{"formula": "trigonal Hf2Nb3CrN6", "sg": "#156", "xc": "PBEsol", "net magnetic moment [μB/atom]": 0.15}